First-principles data

gaseous SiH3(hfac) (name: (hexafluoroacetylacetonato)silane) was studied in PBE0-D3(BJ)//ωB97X-D3(BJ) (remark: not checked against measurements), where its vertical ionization energy equals 10.32 eV, its adiabatic ionization energy (the cation is in loosely held pieces) equals 9.05 eV, its vertical electron affinity equals 1.27 eV, its adiabatic electron affinity equals 2.16 eV and its anion vertical detachment energy equals 2.85 eV.

wurtzite AlN with Mg on 8.33% of the cation sites and Ti on 8.33% of the cation sites ((0001) film at -1% biaxial strain, one quasi-random Al40Mg4Ti4N48 cell) was studied in r²SCAN (remark: the same calculation in r2SCAN+rVV10 missed its lab check), where its electromechanical coupling kt² equals 6.9 %.

Within r2SCAN-D4//ωB97X-D3(BJ), gaseous Ru(allyl)I (name: (allyl)iodoruthenium) (remark: not checked against measurements; probably a little low, as the bonds to iodine come out too short) is found to have a vertical electron affinity of 1.65 eV and an anion vertical detachment energy of 1.81 eV.

Within PBEsol + Boltzmann transport with a constant relaxation time, LuOs2 (space group P6_3/mmc) (structure optimized with r2SCAN) (remark: the same calculation in r2SCAN missed its lab check on Hall coefficients for a constant mean free path; a component's sign depends on the scattering that is assumed; so anisotropic that a polycrystal's value can lie far from the mean) is found to have an ordinary weak-field Hall coefficient at 295 K (negative if electron-like) (field along a) of 1.11 ×10⁻¹⁰ m³/C, an ordinary weak-field Hall coefficient at 295 K (negative if electron-like) (field along c) of -1.67 ×10⁻¹⁰ m³/C and an ordinary weak-field Hall coefficient at 295 K (negative if electron-like) (averaged over directions) of 0.184 ×10⁻¹⁰ m³/C.

H_i in aluminium nitride (charge -1, C3v symmetry, local vibrational mode: the highest of 2, 2-fold degenerate) was studied in r²SCAN, where its harmonic wavenumber equals 1710 cm-1 and its harmonic wavenumber (D in place of the defect's H) equals 1229 cm-1.

Within binary-encounter-Bethe (BEB) theory on Hartree-Fock orbitals with an ωB97M-V threshold, gaseous CHClI (name: chloroiodomethyl radical) (remark: not checked against measurements) is found to have a total electron-impact ionization cross section at 70 eV of 10.3 Å², a total electron-impact ionization cross section at 100 eV of 9.71 Å², a total electron-impact ionization cross section at 200 eV of 7.32 Å², a total electron-impact ionization cross section at 500 eV of 4.12 Å² and a total electron-impact ionization cross section at 1000 eV of 2.45 Å².

the reaction CHOH* → HCO* + H* on Al-terminated Al3Ta(110) was studied in optB88-vdW//rev-vdW-DF2 (remark: the same calculation in rev-vdW-DF2 missed its lab check), where its activation barrier from the adsorbed reactant equals 0.93 eV.

*AlF → *Al + *F on the mixed Al/Ir-terminated IrAl(110) surface was studied in harmonic transition-state theory on optB88-vdW//rev-vdW-DF2 (remark: the same calculation in rev-vdW-DF2 missed its lab check on barriers), where its log10 of the forward rate constant in s⁻¹ (200 °C) equals -6.0, its log10 of the forward rate constant in s⁻¹ (300 °C) equals -2.8, its log10 of the forward rate constant in s⁻¹ (400 °C) equals -0.6, its log10 of the backward rate constant in s⁻¹ (300 °C, per site at unit coverages) equals 10.6 and its log10 of the reaction probability per collision from the gas (300 °C) equals 0.0.

A Zn atom (bonded to 4 O; 3.32 Å from the defect) at an O vacancy (charge +2; the missing O was bonded to 1 Ga and 2 Zn; nearest metals Zn at 2.1 Å, Zn at 3.1 Å, Zn at 3.3 Å, Zn at 3.4 Å and In at 3.4 Å) in a-InGaZnO4 at a low density of 5.24 g/cm³ was studied in HSE06 on r2SCAN geometries (remark: such values missed their lab check; a learned potential made the glass; includes a lasting rearrangement of the glass; the sign means little, as η is near 1), where its quadrupole coupling C_Q of ⁶⁷Zn equals -23.2 MHz.

Within RPBE//r2SCAN+rVV10, the reaction SiH2(g) + H* → SiH3* (insertion in a surface bond) at a surface Si atom on 4H-SiC(0001) covered with H (0.98 nm² simulation cell) (remark: not checked against measurements; a structure isn't fully relaxed) is found to have a reaction energy (from the separated reactants to the product) of -0.31 eV.

interstitial B at the (110) twin boundary in NiSi with the MnP structure (Γ = 1/0.68 atoms/nm²) was studied in PBEsol (remark: not checked against measurements), where its segregation energy from an interstitial site in bulk NiSi (negative if bound) (most stable site) equals -0.37 eV.

the gas-phase dissociative electron attachment e⁻ + SiMe3(OAc) → SiMe2(OAc)⁻ (rearranged) + CH3 was studied in B2GP-PLYP-D3(BJ)//ωB97X-D3(BJ) (remark: not checked against measurements), where its thermochemical threshold energy at 0 K equals 2.66 eV.

Within harmonic transition-state theory on RPBE//rev-vdW-DF2, the reaction Si2H6* → 2 SiH3* on Si-terminated C54-TiSi2(111) precovered with 4.4 CH3CH(CH3)O per nm² (1.36 nm² cell) (remark: the surface itself rearranges; an adsorbed state may be short-lived; the layer has a lower arrangement that the search missed; counts from the reactant's rearranged layer; the top may be too high, as its layer is in a higher form than the reactant's; the search may have missed a lower arrangement of the layer; only an estimate, as no saddle converged) is found to have a log10 of the backward rate constant in s⁻¹ (300 °C, per site at unit coverages) of 11.1.

(Al,Sc):HfO2, tetragonal P42/nmc, 6.25% Al plus 6.25% Sc cation-site substitution with compensating vacancies on 3.12% of O sites (zero pressure, one Hf28Al2Sc2O62 SQS) was studied in HSE06 on r2SCAN+rVV10 geometries (remark: the same calculation in r2SCAN+rVV10 missed its lab check; the tetragonal cell is distorted, and is tetragonal only on average), where its energy relative to the polar Pca21 phase equals -21.8 meV per formula unit.

Within ωB97X-D3(BJ), the product complex of the gas-phase ligand exchange ReF6 + Al(CH3)3 → Re(CH3)F5 + Al(CH3)2F (doublet) is found to have a Al-F distance (bond that the reaction forms) of 1.84 Å and a Al-F Mayer bond order (bond that the reaction forms) of 0.55.

Within rev-vdW-DF2, the reaction Ti(CH3CH(CH2)CH3)(CH3)Cl2* → Ti(CH3)Cl2* + CH3CH(CH2)CH3* on Al-terminated γ-TiAl(110) (remark: the saddle has no imaginary mode on a rigid slab) is found to have a Ti-C distance in the transition state (breaking bond) of 3.82 Å, a net Bader charge on the adsorbate in the transition state of -1.96 e and a zero-point correction to the forward barrier of -0.07 eV.

Sc5Sn3 (space group P6_3/mcm) (structure optimized with r2SCAN) was studied in LAK + Boltzmann transport with a constant mean free path (remark: not checked against measurements), where its transverse orbital magnetoresistance Δρ/ρ (averaged over three axes, with field times mean free path at 100 T nm) equals 2.5 %, its transverse orbital magnetoresistance Δρ/ρ (averaged over three axes, with field times mean free path at 1000 T nm) equals 59 %, its longitudinal orbital magnetoresistance Δρ/ρ (averaged over three axes, with field times mean free path at 100 T nm) equals 0.84 % and its longitudinal orbital magnetoresistance Δρ/ρ (averaged over three axes, with field times mean free path at 1000 T nm) equals 17 %.

Si-site W in free-standing WSi2N4 single layer was studied in rev-vdW-DF2 (remark: an unsure charge correction; such values missed their lab check), where its transition level above valence band (-1/-2) equals 2.57 eV, its transition level below conduction band (-1/-2) equals -0.49 eV and its transition level relative to the vacuum level (-1/-2) equals -2.78 eV.

Within G₀W₀@r2SCAN + r2SCAN relaxation energies, Ru on La's site in hexagonal La2O3 (space group P-3m1) (remark: less sure for a partly filled d or f shell; r2SCAN misplaces the host's 4f levels; the host's gap may be too narrow; not converged with the cell's size; not checked against measurements) is found to have a transition level above valence band (-2/-3) of 4.27 eV.

Within PBE0-D3(BJ)//ωB97X-D3(BJ), the gas-phase dissociative electron attachment e⁻ + InEt2Cl → InEtCl⁻ + C2H5 (remark: not checked against measurements) is found to have a thermochemical threshold energy at 0 K of 0.33 eV.

CH3CCHC(CH2)O adsorbed on Al-terminated θ-CuAl2(001) was studied in r2SCAN+rVV10//rev-vdW-DF2 (remark: the same calculation in rev-vdW-DF2 missed its lab check), where its formation energy (against CH4(g), H2O(g) and H2(g)) equals 4.22 eV.

Within ωB97X-D3(BJ), gaseous SiCl2(NH2)(CH2CH2CH3) is found to have a dipole moment of 2.36 D.

the gas-phase dissociation HN3 → N2 + NH (parent molecule: hydrazoic acid) was studied in B2GP-PLYP-D3(BJ)//ωB97X-D3(BJ) (remark: not checked against measurements), where its bond dissociation energy at 0 K equals 0.68 eV.

MoCl5 adsorbed on a full inhibitor layer of CF3COOH (bound by CF3COOH → C2OF3* + O* + ½ H2; 3.4 per nm²), less one molecule per cell, on bare W(110) (1.48 nm² cell, gas at 10 Pa) was studied in transition-state theory on r2SCAN+rVV10 (remark: not checked against measurements; with estimated vibrations), where its log10 of the equilibrium fractional coverage by the intact molecule, ignoring reactions (400 °C) equals 0.0.